Calculated properties

crystal & symmetry & case & functional & remark & net moment [μB/atom] & expt. \\
\hline
tetragonal Ni₆PdMn & P4/mmm & - & LDA & - & 0.81 & - \\
trirutile cobalt tantalate & - & uniaxial strain ε = -0.75% along [100] & RPBE & - & 0.33 & - \\
tetragonal Cu₂Ag₃Co & P4mm & under 3 GPa & LDA & - & 0.25 & - \\
trigonal Ni₂SrGe₂O₈ & P-3c1 & - & r²SCAN & - & 0.00 & - \\
RbCeOSe & Pmm2 & - & HSEsol & - & 0.25 & - \\
monoclinic NbRuSr₂O₆ & C2/m & uniaxial strain ε = +1% along [010] & GGA-PBEsol & - & 0.10 & - \\
rhombohedral Al₄Ni₂CoRu & R-3m & +1.6% equibiaxial strain in (0001) & GGA-PBE & - & 0.16 & - \\
orthorhombic CoPdB & Fmmm & - & LDA & - & 0.30 & - \\
LiMg2Mn3O8 & R3m & at 15 GPa & LDA & - & 0.57 & - \\
orthorhombic HgFe₂P₂O₈ & Fddd & - & PBE+U & - & 0.00 & - \\
VTiTe4 & P2/m & - & vdW-DF-cx & - & 0.22 & - \\
tetragonal RuTiSr₂O₆ & P4/mmm & under 1.5 GPa & r²SCAN & - & 0.20 & - \\
orthorhombic NiCoFe₂ & Pmmm & (100) plane strained biaxially by +3%, remaining dimensions unchanged & GGA-PBEsol & - & 1.84 & - \\
cubic GaMn₃ & Pm-3m & - & AM05 & - & 1.09 & GaMn3 (tetragonal D0_22, I4/mmm): saturation moment per atom 0.25 μB (approximate value) \\
trigonal Co₈NbTa₂Ti & P3m1 & - & GGA-PBEsol & doubtful & 0.22 & - \\
trigonal Al₂ErGe₂ & P-3m1 & - & r²SCAN & - & 0.50 & - \\